First-principles data

compound & case & theory & remark & result \\
\hline
MoF$_6$ on non-crystalline HfO$_2$ with 6.7 F per nm² & molecular adsorption, coverage 0.84 nm⁻² & ωB97M-V//r2SCAN+rVV10 & not checked against measurements; one small patch, and a learned potential made the glass; the surface is metastable, as it has a lower form; a bond of the surface opens & ΔE$_{ads}$ (negative means binding) -1.72 eV \\
SiF$_4$ adsorbed on (112)-oriented, Si-terminated tetragonal WSi$_2$ after prior adsorption of 9.6 F atoms/nm² & A = 1.24 nm² & RPBE//rev-vdW-DF2 & the same calculation in rev-vdW-DF2 missed its lab check on clean surfaces; the surface itself rearranges; may include a further rebuilding of the surface & binding energy to the surface (negative if bound) 0.08 eV; adsorption energy penalty vs. the clean surface (positive = weaker binding) 0.01 eV \\